{"compound": "Rb2NaPaTe4", "space_group": "P2/m", "system": "at 300 K", "method": "r²SCAN+rVV10", "phonon frequency at which cumulative κ_lat reaches 50% of the total [cm-1]": 33, "phonon frequency at which cumulative κ_lat reaches 90% of the total [cm-1]": 75}
{"compound": "KGdGeS4", "space_group": "P21", "system": "at 600 K", "method": "r²SCAN+rVV10", "phonon frequency at which cumulative κ_lat reaches 50% of the total [cm-1]": 32, "phonon frequency at which cumulative κ_lat reaches 90% of the total [cm-1]": 100}
{"compound": "YMg2Cr3S8", "space_group": "R-3m", "system": "at 600 K", "method": "r²SCAN", "phonon frequency at which cumulative κ_lat reaches 50% of the total [cm-1]": 54, "phonon frequency at which cumulative κ_lat reaches 90% of the total [cm-1]": 171}
{"compound": "tricalcium dibismuthide", "space_group": "P-3m1", "system": "at a temperature of 300 K", "method": "r²SCAN+rVV10", "phonon frequency at which cumulative κ_lat reaches 50% of the total [cm-1]": 27, "phonon frequency at which cumulative κ_lat reaches 90% of the total [cm-1]": 66}
{"compound": "AgAuSe4", "space_group": "P2/c", "system": "at a temperature of 300 K", "method": "r²SCAN", "phonon frequency at which cumulative κ_lat reaches 50% of the total [cm-1]": 24, "phonon frequency at which cumulative κ_lat reaches 90% of the total [cm-1]": 61}
{"compound": "B19 MoRh", "system": "at a temperature of 600 K", "method": "r²SCAN", "phonon frequency at which cumulative κ_lat reaches 50% of the total [cm-1]": 142, "phonon frequency at which cumulative κ_lat reaches 90% of the total [cm-1]": 189}
{"compound": "magnesium hexafluoroantimonate", "space_group": "P-1", "system": "at a temperature of 300 K", "method": "r²SCAN+rVV10", "phonon frequency at which cumulative κ_lat reaches 50% of the total [cm-1]": 46, "phonon frequency at which cumulative κ_lat reaches 90% of the total [cm-1]": 225}
{"compound": "La3Ga3Al2SnO14", "space_group": "P321", "system": "at 300 K", "method": "r²SCAN", "phonon frequency at which cumulative κ_lat reaches 50% of the total [cm-1]": 91, "phonon frequency at which cumulative κ_lat reaches 90% of the total [cm-1]": 453}
{"compound": "PbIn2S4", "space_group": "Pnma", "system": "at 300 K", "method": "r²SCAN", "phonon frequency at which cumulative κ_lat reaches 50% of the total [cm-1]": 41, "phonon frequency at which cumulative κ_lat reaches 90% of the total [cm-1]": 146}
{"compound": "half-Heusler GdPtSb", "system": "at a temperature of 300 K", "method": "r²SCAN", "phonon frequency at which cumulative κ_lat reaches 50% of the total [cm-1]": 47, "phonon frequency at which cumulative κ_lat reaches 90% of the total [cm-1]": 141}
{"compound": "tellurium pentoxide", "space_group": "P21", "system": "at a temperature of 600 K", "method": "r²SCAN", "phonon frequency at which cumulative κ_lat reaches 50% of the total [cm-1]": 53, "phonon frequency at which cumulative κ_lat reaches 90% of the total [cm-1]": 168}
{"compound": "CsHoCoSe3", "space_group": "Cmcm", "system": "at a temperature of 300 K", "method": "r²SCAN+rVV10", "phonon frequency at which cumulative κ_lat reaches 50% of the total [cm-1]": 42, "phonon frequency at which cumulative κ_lat reaches 90% of the total [cm-1]": 100}
{"compound": "InGa3O6", "space_group": "P-1", "system": "at a temperature of 300 K", "method": "r²SCAN", "phonon frequency at which cumulative κ_lat reaches 50% of the total [cm-1]": 63, "phonon frequency at which cumulative κ_lat reaches 90% of the total [cm-1]": 179}
{"compound": "CuPtTeO6", "space_group": "C2/c", "system": "at a temperature of 300 K", "method": "r²SCAN", "phonon frequency at which cumulative κ_lat reaches 50% of the total [cm-1]": 70, "phonon frequency at which cumulative κ_lat reaches 90% of the total [cm-1]": 168}
{"compound": "β-calcium chromite", "system": "at a temperature of 600 K", "method": "r²SCAN+U", "phonon frequency at which cumulative κ_lat reaches 50% of the total [cm-1]": 118, "phonon frequency at which cumulative κ_lat reaches 90% of the total [cm-1]": 270}
{"compound": "BaSrGa4O8", "space_group": "Imm2", "system": "at a temperature of 600 K", "method": "r²SCAN", "phonon frequency at which cumulative κ_lat reaches 50% of the total [cm-1]": 46, "phonon frequency at which cumulative κ_lat reaches 90% of the total [cm-1]": 252}
{"compound": "Ca2ZrSnO6", "space_group": "R3", "system": "at a temperature of 600 K", "method": "r²SCAN", "phonon frequency at which cumulative κ_lat reaches 50% of the total [cm-1]": 77, "phonon frequency at which cumulative κ_lat reaches 90% of the total [cm-1]": 229}
{"compound": "Na2CoCl4", "space_group": "Pnma", "system": "at 300 K", "method": "r²SCAN+U", "phonon frequency at which cumulative κ_lat reaches 50% of the total [cm-1]": 33, "phonon frequency at which cumulative κ_lat reaches 90% of the total [cm-1]": 90}
{"compound": "MgInSb", "space_group": "Pnma", "system": "at a temperature of 300 K", "method": "r²SCAN+rVV10", "phonon frequency at which cumulative κ_lat reaches 50% of the total [cm-1]": 24, "phonon frequency at which cumulative κ_lat reaches 90% of the total [cm-1]": 105}
{"compound": "K3Ca2RuO6", "space_group": "C2/m", "system": "at a temperature of 600 K", "method": "r²SCAN", "phonon frequency at which cumulative κ_lat reaches 50% of the total [cm-1]": 69, "phonon frequency at which cumulative κ_lat reaches 90% of the total [cm-1]": 235}
{"compound": "alpha-silver gallate", "system": "at a temperature of 300 K", "method": "r²SCAN", "phonon frequency at which cumulative κ_lat reaches 50% of the total [cm-1]": 94, "phonon frequency at which cumulative κ_lat reaches 90% of the total [cm-1]": 225}
{"compound": "Cu2Cr3HfSe8", "space_group": "R-3m", "system": "at a temperature of 300 K", "method": "r²SCAN", "phonon frequency at which cumulative κ_lat reaches 50% of the total [cm-1]": 32, "phonon frequency at which cumulative κ_lat reaches 90% of the total [cm-1]": 97}
{"compound": "Ba3Se2S", "space_group": "P-3m1", "system": "at a temperature of 600 K", "method": "r²SCAN+rVV10", "phonon frequency at which cumulative κ_lat reaches 50% of the total [cm-1]": 51, "phonon frequency at which cumulative κ_lat reaches 90% of the total [cm-1]": 90}
{"compound": "spinel zinc iron oxide", "space_group": "Fd-3m", "system": "at a temperature of 600 K", "method": "r²SCAN+U", "phonon frequency at which cumulative κ_lat reaches 50% of the total [cm-1]": 60, "phonon frequency at which cumulative κ_lat reaches 90% of the total [cm-1]": 182}